Calculated properties

formula  symmetry  theory  result  observed
trigonal CmCuZnP2  P3m1  DFT (r2SCAN)  reflectance (450 nm) 44 %; reflectance (550 nm) 41 %; reflectance (633 nm) 44 %; reflectance (650 nm) 44 %  -
rhombohedral Pd4NiSe8  R-3m  DFT (r2SCAN)  site moments (Ni) 0.95 μB  -
tapiolite iron(II) tantalate  -  hybrid DFT (HSE06)  sizes of the largest moments within atomic spheres (Fe) 3.50 μB  ordered moment 4.08 μB (for Fe)
tetragonal AlPdHf2  P4/nmm  DFT (r2SCAN)  electrons per atom (filled shells, Hf 5d) 3.0; band centre from the Fermi level (filled shells, Hf 5d) -1.89 eV; electrons per atom (filled shells, Pd 4d) 9.2; band centre from the Fermi level (filled shells, Pd 4d) -3.85 eV; electrons per atom (filled shells, Al 3p) 2.4; band centre from the Fermi level (filled shells, Al 3p) -2.79 eV  -
rhombohedral NiSrGe2  R-3m  DFT (r2SCAN)  states at the Fermi level 0.30 per eV per atom  -
orthorhombic VCuBaS3  Cmcm  DFT (r2SCAN)  formation energy -1.41 eV/atom  -
triclinic C16H17F3N2O2  P-1  r²SCAN+rVV10  electron effective mass 28.00 m_e  -
rubicline (AlRbSi3O8)  -  hybrid DFT (HSE06)  theoretical band gap 6.80 eV  -
tetragonal Ni4TiP2  P4_2/mnm  DFT (r2SCAN)  magnetisation 0.10 T; spin polarisation at Fermi level 0.0 %  -
orthorhombic Au2BaP4  Fddd  DFT (r2SCAN)  field gradient Vzz (Ba) -5.66 ×10²¹ V/m²; field gradient's asymmetry (Ba) 0.01; quadrupole coupling size (Ba) 32.3 MHz; highest NQR line (Ba) 16.1 MHz; field gradient Vzz (P) -7.65 ×10²¹ V/m²; field gradient's asymmetry (P) 0.66  -
monoclinic Ca4O3F2  C2/m  DFT (r2SCAN)  elastic constant (C46) -8.8 GPa  -
tetragonal Rh4Ta3LiSb4  I-42m  DFT (r2SCAN)  electron density of states mass 0.50 m_e; effective density of conduction states at 300 K 9e+18 per cm³; distance to the next conduction band 0.34 eV; hole mass 0.74 m_e; hole density of states mass 2.1 m_e; effective density of valence states at 300 K 7.9e+19 per cm³  -